1. NiAs-type AuSn, +1.2% (0001) biaxial strain: DFT-PBEsol lowest q = 0 optical phonon frequency ν_opt (minus sign if imaginary) 47.76 cm⁻¹
2. A15 Ta3Au, -0.5% (001) biaxial strain: r2SCAN+SOC D(E) averaged from about 0.2 eV below to about 0.2 eV above EF 1.287 states/eV per atom, ΔE vs. the undeformed cell 1.320 meV atom⁻¹, average of the two in-plane principal stresses (tension taken as positive) -2.413 GPa
3. RbScTe2 (space group R-3m), -1% uniaxial strain parallel to [1-100]: PET-OMat-S (machine-learned potential) ΔE vs. the undeformed cell 0.473 meV atom⁻¹, uniaxial stress (tension positive) -0.430 GPa
4. LaScSe2 (space group R3m), on the lattice of YScSe2: DFT-r2SCAN average distance from each atom to its closest neighbor 2.727 Å, mean bond length between the La site and its 6 nearest neighbours 2.974 Å